Calculated properties

The (1 0 0) facet of silver nickelate (AgNiO2) (space group C2/m, No. 12) (5.2 Å thick) was studied in DFT-PBEsol, where its density of states within about 0.2 eV of the Fermi energy equals 0.344 states/eV per atom, its spin polarization near the Fermi level equals -35.30 % and its largest local magnetic moment (spin contribution) equals 0.620 Bohr magnetons.

Within DFT (LDA), the (110) surface of RhBi4 (space group P4/nbm) (13.3 Å film) (remark: doubtful) is found to have a density of states within about 0.2 eV of the Fermi energy of 0.504 states/eV per atom.

Within mBEEF, elemental silver (Ag) is found to have a density of states within about 0.2 eV of the Fermi energy of 0.260 states/eV per atom and a mean Fermi velocity ⟨v_F⟩ of 14.58 10⁵ m/s.

The (101) surface of Ba3Ni2O6 (space group I4/mmm) (3.8 Å film) was studied in BEEF-vdW, where its density of states within about 0.2 eV of the Fermi energy equals 0.471 states/eV per atom, its spin polarization near the Fermi level equals 31.60 % and its largest local magnetic moment (spin contribution) equals 0.766 Bohr magnetons.

The (0 1 0) facet of Co3 Ge3 Pd1 Si1 (space group Cm, No. 8) (5.4 Å thick) was studied in DFT-r2SCAN, where its density of states within about 0.2 eV of the Fermi energy equals 0.586 states/eV per atom.

Within DFT-PBEsol, a slab cut parallel to the (110) plane of Pt1 Sc1 (≈14 Å thick, Pt → Ir substitution at the outermost Pt sites) is found to have a density of states within about 0.2 eV of the Fermi energy of 0.578 states/eV per atom.

Within SG4, the (010) surface of V3Mo2Ru (space group Cmmm) (6.4 Å film) is found to have a density of states within about 0.2 eV of the Fermi energy of 1.104 states/eV per atom.

Within HLE17, the (0 0 1) facet of Mn1 Pd4 (space group I4/m, No. 87) (7.8 Å thick) (remark: not the ground state) is found to have a density of states within about 0.2 eV of the Fermi energy of 0.541 states/eV per atom, a spin polarization near the Fermi level of -19.62 % and a largest local magnetic moment (spin contribution) of 4.431 Bohr magnetons.

The (010) surface of Ba2IrO3 (space group Immm) (8.0 Å film) was studied in BEEF-vdW, where its density of states within about 0.2 eV of the Fermi energy equals 0.460 states/eV per atom.

A (11-20) film of Zr3O (about 11 Å thick, with Sn for the outermost Zr) was studied in DFT-r2SCAN, where its density of states within about 0.2 eV of the Fermi energy equals 0.527 states/eV per atom.

Within MS-PBEl, La1 N2 (space group Fm-3m, No. 225) is found to have a density of states within about 0.2 eV of the Fermi energy of 1.389 states/eV per atom and a mean Fermi velocity ⟨v_F⟩ of 3.045 10⁵ m/s.

The (3 1 1) facet of Au1 In2 (space group Fm-3m, No. 225) (11.8 Å thick) was studied in DFT-HSE06, where its density of states within about 0.2 eV of the Fermi energy equals 0.400 states/eV per atom.

Within DFT-r2SCAN, the (11-20) facet of Bi1 P1 Ti2 (space group P63/mmc, No. 194) (5.4 Å thick) is found to have a density of states within about 0.2 eV of the Fermi energy of 0.373 states/eV per atom.

The (1 0 1) facet of Hf5 Nb1 Ru4 (space group P4/mmm, No. 123) (12.6 Å thick) was studied in GAM, where its density of states within about 0.2 eV of the Fermi energy equals 0.579 states/eV per atom.

Pt1 Sb1 Se1 (space group P3m1, No. 156) was studied in DFT-HSE06, where its density of states within about 0.2 eV of the Fermi energy equals 0.340 states/eV per atom and its mean Fermi velocity ⟨v_F⟩ equals 8.245 10⁵ m/s.

Within r2SCAN+D3(BJ)-ATM, Al3BN2P2 (space group P3m1) is found to have a density of states within about 0.2 eV of the Fermi energy of 0.033 states/eV per atom.

The (1 1 0) facet of Au3 V2 (space group P4/nmm, No. 129) (4.6 Å thick) was studied in DFT-r2SCAN (remark: not the ground state; doubtful: the cells may be in different spin or electronic states, so their differences needn't come from the stated change), where its density of states within about 0.2 eV of the Fermi energy equals 0.640 states/eV per atom and its spin polarization near the Fermi level equals 7.23 %.

Within DFT-r2SCAN, C2 Ca1 Rh1 Ru1 (space group I-4m2, No. 119) is found to have a density of states within about 0.2 eV of the Fermi energy of 0.329 states/eV per atom.

VCo3Ga2 (space group P4/mmm) was studied in TM, where its density of states within about 0.2 eV of the Fermi energy equals 0.689 states/eV per atom.

Within WC, the (1 0 0) facet of Ga3 Rh1 Sr1 (space group I4mm, No. 107) (6.5 Å thick) is found to have a density of states within about 0.2 eV of the Fermi energy of 0.658 states/eV per atom.

Within DFT-HSE06, the (0001) surface of ZrZn3 (space group P63/mmc) (8.6 Å film) is found to have a density of states within about 0.2 eV of the Fermi energy of 0.341 states/eV per atom.

The (0 1 0) facet of Ni2 Ti3 Zr2 (space group C2/m, No. 12) (9.7 Å thick) was studied in r2SCAN+rVV10, where its density of states within about 0.2 eV of the Fermi energy equals 1.178 states/eV per atom.

Within DFT-PBEsol, the (101) surface of Co2Pt3Cu (space group P4/mmm) (7.8 Å film) is found to have a density of states within about 0.2 eV of the Fermi energy of 1.085 states/eV per atom, a spin polarization near the Fermi level of -51.37 % and a largest local magnetic moment (spin contribution) of 2.035 Bohr magnetons.

The (0 1 0) facet of Ge2 Pt1 Ti1 (space group Pmc21, No. 26) (19.3 Å thick) was studied in rev-vdW-DF2, where its density of states within about 0.2 eV of the Fermi energy equals 0.644 states/eV per atom.

Ba1 Ca1 Zn1 (space group C2/m, No. 12) was studied in DFT (LDA), where its density of states within about 0.2 eV of the Fermi energy equals 1.115 states/eV per atom.

Hf2TaRu (space group P4/mmm) was studied in DFT-HSE06, where its density of states within about 0.2 eV of the Fermi energy equals 0.718 states/eV per atom and its mean Fermi velocity ⟨v_F⟩ equals 5.013 10⁵ m/s.

The (010) surface of Mg4La2NiAu (space group Amm2) (11.0 Å film) was studied in DFT-r2SCAN, where its density of states within about 0.2 eV of the Fermi energy equals 0.661 states/eV per atom.

The (1 0 0) facet of Hf1 N1 Ta1 (space group P4/nmm, No. 129) (4.9 Å thick) was studied in DFT-PBEsol, where its density of states within about 0.2 eV of the Fermi energy equals 0.784 states/eV per atom.

The (1 1 0) facet of Co1 Ni2 Sn4 (space group C2/m, No. 12) (7.6 Å thick) was studied in HSEsol+SOC, where its density of states within about 0.2 eV of the Fermi energy equals 0.490 states/eV per atom.

Within DFT-HSE06, the (0 1 0) facet of Bi4 Ca1 Y3 (space group P2/c, No. 13) (8.8 Å thick) is found to have a density of states within about 0.2 eV of the Fermi energy of 0.313 states/eV per atom.

A slab cut parallel to the (001) plane of Bi2 Pd4 Sr1 (roughly 11 angstroms thick, using the ordered phase's crystallographic axes, outermost bismuth atoms replaced by arsenic) was studied in N12, where its density of states within about 0.2 eV of the Fermi energy equals 0.609 states/eV per atom.

Within DFT-HSE06, the (110) surface of Ti4MnRh3 (space group P4/mmm) (8.4 Å film) is found to have a density of states within about 0.2 eV of the Fermi energy of 0.474 states/eV per atom.